Computed values

ωB97M-V/SMD//B3LYP-D4 with no outer waters gives [Cd(C$_2$H$_3$O$_2$)$_2$(H$_2$O)$_3$] (solvent: water) (distorted octahedral, singlet, ligand bound by 3 carboxyl O; ligand, in any protonation state: acetate) an intrinsic atomic orbital charge on Cd of 1.55 e, a mean intrinsic atomic orbital charge per acetate ligand of -0.81 e, a mean intrinsic atomic orbital charge per water ligand of 0.02 e and an intrinsic atomic orbital charge on the most positive H of 0.430 e.